DFT results

When Ga4Se3S (space group #156) (-1.5% biaxial strain in the (0001) plane) is calculated with r2SCAN+D3(BJ), the hole effective mass (harmonic mean over directions) is 0.385 mₑ, the energy difference ΔE with respect to the unstrained lattice is 4.805 meV per atom and the average in-plane normal stress (+ tensile, − compressive) is -2.079 GPa.
We ran PBE+D3(BJ) on CuP2SbSe6 (space group P-31c) (-0.8% biaxial strain in the (11-20) plane) (remark: doubtful) and found that its hole effective mass (harmonic mean over directions) is 0.390 mₑ.
When GaScAlInN4 (space group Cm) is calculated with GLLB-SC (remark: doubtful), the hole effective mass (harmonic mean over directions) is 0.690 mₑ.
We ran GLLB-SC on ZrBr4 (space group P2/c) (-3% biaxial strain in the (001) plane) (remark: doubtful) and found that its hole effective mass (harmonic mean over directions) is 1.352 mₑ.
We ran r²SCAN on AlAs (+1.6% biaxial strain in the (110) plane) and found that its hole effective mass (harmonic mean over directions) is 0.262 mₑ, its energy difference ΔE with respect to the unstrained lattice is 5.773 meV per atom and its average in-plane normal stress (+ tensile, − compressive) is 2.529 GPa.
We ran SCAN on ScInGaN3 (space group #156) (-0.8% biaxial strain in the (10-10) plane) (remark: doubtful) and found that its hole effective mass (harmonic mean over directions) is 0.652 mₑ.
When KAlSnO4 (space group #159) is calculated with r²SCAN (remark: doubtful), the hole effective mass (harmonic mean over directions) is 2.897 mₑ.
We ran GGA-PBE on ZrTiO4 (space group #115) (remark: doubtful) and found that its hole effective mass (harmonic mean over directions) is 1.510 mₑ.
When TiSiO4 (space group #5) (+0.5% biaxial strain in the (100) plane) is calculated with GGA-PBE, the hole effective mass (harmonic mean over directions) is 1.633 mₑ.
When CsKAgBiBr6 (space group #216) is calculated with GLLB-SC, the hole effective mass (harmonic mean over directions) is 0.395 mₑ.
When Pb6S5Se (space group C2/m) is calculated with r²SCAN (remark: doubtful), the hole effective mass (harmonic mean over directions) is 0.148 mₑ.
When Suzuki phase Na6MnCl8 (+3% uniaxial strain along [110]) is calculated with GGA-PBEsol (remark: doubtful), the hole effective mass (harmonic mean over directions) is 3.380 mₑ.
We ran r²SCAN on PrH3O3 (space group P63/m) (remark: doubtful) and found that its hole effective mass (harmonic mean over directions) is 8.467 mₑ.
We ran PBE+D3(BJ) on CdSn2ZnO4 (space group #99) and found that its hole effective mass (harmonic mean over directions) is 0.676 mₑ.
We ran GGA-PBE on ZrTi3O8 (space group #21) (remark: doubtful) and found that its hole effective mass (harmonic mean over directions) is 2.585 mₑ.
We ran PBEsol+U on MgNiO2 (space group #164) (remark: doubtful) and found that its hole effective mass (harmonic mean over directions) is 1.364 mₑ.
When PbGeO2 (space group #8) is calculated with GLLB-SC, the hole effective mass (harmonic mean over directions) is 2.513 mₑ.
When YSc2AlN4 (space group #66) is calculated with r²SCAN, the hole effective mass (harmonic mean over directions) is 0.369 mₑ and the total-energy difference E − E(ordered I4/mmm) is 29.17 meV per atom.
When CsKAgLaCl6 (space group #216) is calculated with r2SCAN+rVV10, the hole effective mass (harmonic mean over directions) is 0.908 mₑ.
We ran GGA-PBEsol on BaPbZr2O6 (space group P4/mmm) (-3% uniaxial strain along [110]) (remark: doubtful) and found that its hole effective mass (harmonic mean over directions) is 1.458 mₑ.
When RbSnBr3 (space group #221) (+0.5% biaxial strain in the (111) plane) is calculated with PBE+D3(BJ)+SOC (remark: doubtful: the gap is so narrow that the bands may be inverted), the hole effective mass (harmonic mean over directions) is 0.048 mₑ.
We ran GLLB-SC on Cu4ICl3 (space group #215) and found that its hole effective mass (harmonic mean over directions) is 0.774 mₑ.
We ran optB88-vdW on HfTiO4 (space group #59) (at 8 GPa) and found that its hole effective mass (harmonic mean over directions) is 1.105 mₑ.
We ran GGA-PBE on γ-Ge3N4 (remark: doubtful) and found that its hole effective mass (harmonic mean over directions) is 0.761 mₑ.